DFT results

Task: estimate the r2SCAN result for a (21$\bar{3}$0)-oriented surface of tantalum cobalt silicide Ta$_{2}$Co$_{3}$Si (space group P6$_{3}$/mmc).
Answer: γ$_{surf}$ 2.97 J/m²

Q: What does r2SCAN give for the (118) surface of Sc2InSn3 (space group I41/amd)?
A: The γ$_{surf}$ is 0.89 J/m².

Q: What does r²SCAN+rVV10 give for a (105)-oriented surface of thallium tin selenide TlSn$_{2}$Se$_{3}$ (space group Immm)?
A: The γ$_{surf}$ is 0.33 J/m².

Q: What does r2SCAN give for a (103)-oriented ThCr2Si2-type LaCo$_{2}$P$_{2}$ surface?
A: The γ$_{surf}$ is 1.13 J/m².

Q: What does r2SCAN give for a (015)-oriented surface of Li-Sn compound Li$_{4}$Sn$_{3}$ (space group Immm)?
A: The γ$_{surf}$ is 0.55 J/m².

Q: What does r2SCAN give for a (201)-oriented surface of calcium yttrium telluride CaY$_{2}$Te$_{4}$ (space group C2/m)?
A: The γ$_{surf}$ is 0.34 J/m².

Q: What does r2SCAN give for a (001)-oriented surface of rhodium zirconium silicide Rh$_{2}$ZrSi (space group Pnma)?
A: The γ$_{surf}$ is 2.14 J/m².

Q: What does r2SCAN give for a (102)-oriented chalcopyrite MgSnP$_{2}$ surface?
A: The γ$_{surf}$ is 0.82 J/m².

Task: estimate the r2SCAN result for a (01$\bar{1}$2)-oriented surface of bismuth scandium telluride BiSc$_{3}$Te$_{2}$ (space group R$\bar{3}$m).
Answer: γ$_{surf}$ 0.61 J/m²

Q: What does r2SCAN give for a (110)-oriented surface of Li-Ag-In compound Li$_{2}$AgIn (space group F$\bar{4}$3m)?
A: The γ$_{surf}$ is 0.79 J/m².

Task: estimate the r2SCAN result for a (10$\bar{1}$0)-oriented surface of Sr-Cd-Sn compound Sr$_{2}$Cd$_{15}$Sn$_{2}$ (space group R$\bar{3}$m).
Answer: γ$_{surf}$ 0.64 J/m²

Q: What does r²SCAN+U give for a (100)-oriented surface of sarcopside-type trinickel bis(orthophosphate)?
A: The γ$_{surf}$ is 0.60 J/m².

Q: What does r2SCAN give for the (302) surface of CaCo2O4 (space group Pnma) (no spin)?
A: The γ$_{surf}$ is 2.07 J/m².

Q: What does r2SCAN give for a (110)-oriented surface of iron boride Fe$_{5}$B$_{3}$ (space group I4/mcm)?
A: The γ$_{surf}$ is 2.83 J/m².

Task: estimate the r²SCAN+rVV10 result for the (11-21) surface of Na3Sr3GaP4 (space group P63mc).
Answer: γ$_{surf}$ 0.82 J/m²

Task: estimate the r2SCAN result for a (100)-oriented calcium monoaluminate surface (space group P2$_{1}$).
Answer: γ$_{surf}$ 1.39 J/m²